DFT results

Formula  Symmetry  Case  Theory  Remark  Result
BaSrTa2O7  Immm  neutral missing Ta atom (V_Ta), Ta-rich  r2SCAN meta-GGA  -  E_form 15.6 eV
DyAl3Cl12  P3112  native Cl interstitial (Cl_i)  HSE06 hybrid DFT  4f levels left out  E(+1/-1) - E_VBM 1.42 eV; E_CBM - E(+1/-1) 4.28 eV
LiMg2RuH7  P63/mmc  Li on the Mg site (Li_Mg), host decomposition products as atomic reservoirs  r2SCAN with HSE06 band edges  -  defect formation energy of the +3 charge state for EF at the valence band edge -4.89 eV; defect formation energy of the +1 charge state for EF at the valence band edge -1.32 eV; defect formation energy of the -1 charge state for EF at the valence band edge 3.59 eV
MnHfO3  R-3  (10-17) surface, ending in O over Mn, O and HfO  r2SCAN+U  -  displacement of surface oxygen atoms away from the middle of the slab -0.13 Å
Sc2GeN  R-3m  neutral missing Ge atom (V_Ge), Ge-rich  r2SCAN meta-GGA  -  formation energy before relaxation 1.96 eV
DyMn6Sn6  P6/mmm  (0001) surface plane, 2 Sn termination above Sn and, on the other side, Sn termination above 3 Mn  r2SCAN meta-GGA  -  mean surface energy γ 0.84 J m⁻²; mean surface stress (fxx + fyy)/2 (tension positive) 1.5 N/m
ScSiTe3  P-31m  I replacing Te (I_Te)  DD-RSH-CAM  -  E(+1/0) - E_VBM 1.33 eV; donor ionization energy (+1/0) 0.05 eV
CsCl-type NiAl  -  isolated Au impurity  r2SCAN meta-GGA  it replaces Ni  enthalpy of solution at saturation 0.37 eV; misfit volume ΔV 8.9 Å³ per solute atom; vacancy–solute binding energy at the most strongly binding neighbor site 0.10 eV
InGaZnO4  P2/m  vacancy of In next to interstitial H, an ordered alloy  HSE06 hybrid DFT  the host may rearrange around v_In–H_i(+1)  E(+1/-1) - E_VBM 1.09 eV; E_CBM - E(+1/-1) 1.89 eV
K4Mo2O6S2·3H2O  C2/c  (10-1) surface plane, K termination above S, from the bulk band edges  r2SCAN meta-GGA  -  ionisation energy 5.8 eV
Er2ReB6  Pbam  (100) surface plane, B termination above a half-occupied layer of B and Er  r2SCAN meta-GGA  -  γ_surf 2.8 J m⁻²
CdZn2Se3  Cc  (010) surface plane, CdZnSe termination above Se  r2SCAN+rVV10  -  scalar surface stress ½ Tr f (positive if tensile) 0.2 N/m
alpha-Al2O3  -  Cl replacing O paired with a missing O atom (Cl_O–V_O)  r2SCAN meta-GGA  -  E(+3/+2) - E_VBM 2.45 eV; E(+2/+1) - E_VBM 2.80 eV; E(+1/0) - E_VBM 5.82 eV
C3H6MnN4O4  Pca21  (100) surface plane, a half-occupied layer of H termination above O  r2SCAN+rVV10  -  on-site magnetic moment μ of the outermost Mn atoms 3.95 μ_B
CaAcAgTe3  P21/m  Sr on Ag's site, in the growth that favours it most  r2SCAN+rVV10 with HSE06 band edges  -  defect formation energy of the +1 charge state for EF at the valence band edge 1.57 eV; defect formation energy of the 0 charge state for EF at the valence band edge 3.02 eV; defect formation energy of the -1 charge state for EF at the valence band edge 4.56 eV
Mo2IrB2  Pnnm  (221) surface plane, B termination above Mo2B  r2SCAN meta-GGA  -  scalar surface stress ½ Tr f (positive if tensile) 4.6 N/m